{"compound": "the reaction BH2OH* → BH2* + OH* on Ru(0001)", "method": "harmonic transition-state theory on rev-vdW-DF2", "remark": "this method missed its lab check on barriers", "log10(kf/s⁻¹) at 200 °C": -0.9, "log10(kf/s⁻¹) at 300 °C": 1.6, "log10(kf/s⁻¹) at 400 °C": 3.3, "log10 of the reverse rate constant in s⁻¹ at 300 °C, per site at unit coverages": 7.4, "log10 of the probability of reaction per surface impingement from the gas at 300 °C": 0.0}
{"compound": "CHCHCHCHCHO(ads) → CHCCHCHCHO(ads) + H(ads) on the Mo(110) surface", "method": "harmonic transition-state theory on r2SCAN+rVV10//rev-vdW-DF2", "remark": "the same calculation in rev-vdW-DF2 missed its lab check on barriers", "log10(kf/s⁻¹) at 200 °C": 10.8, "log10(kf/s⁻¹) at 300 °C": 11.3, "log10(kf/s⁻¹) at 400 °C": 11.7, "log10 of the reverse rate constant in s⁻¹ at 300 °C, per site at unit coverages": 3.3}